Computed values

MACE-MPA-0 (machine-learned potential) gives Hf₂VPt [P4/mmm] an E_f of -0.53 eV/atom. DFT-r2SCAN predicts that Ta3GaB3 [Imm2] has an E_f of -0.47 eV/atom. DFT-PBEsol gives ordered GaAlTe₁.₅S₀.₅Se [P1] an E_f of -0.50 eV/atom. DFT-HSE06 gives Ba2LaLuPd4P4 [C2/m] an E_f of -1.29 eV/atom. DFT-r2SCAN gives Sr2Pb [Fm-3m] an E_f of -0.71 eV/atom. AM05 predicts that RbCd₄P₂As [P4/mmm] has an E_f of -0.16 eV/atom. DFT-PBEsol gives K₂AlF₆ [P3̄m1] an E_f of -2.84 eV/atom. DFT-HSE06 gives LiLaNI [R3m] (remark: doubtful: it includes the strain energy of another functional's geometry) an E_f of -1.34 eV/atom.